corundum (Al2O3), Bi on Al's site, charge -1, spin 1/2, about C3 symmetry, nucleus: Al with 6 O at 1.91 to 1.93 Å, 3.12 Å from the atom with the most spin; HSE06; quadrupole coupling eQVzz/h of ²⁷Al: 1.87 MHz; field-gradient asymmetry η: 0.00; net spin on the atom (in its Voronoi cell): 0.000 electrons; net s spin on the atom (in its PAW sphere): -0.001 electrons; net p spin on the atom (in its PAW sphere): -0.001 electrons; net d spin on the atom (in its PAW sphere): -0.001 electrons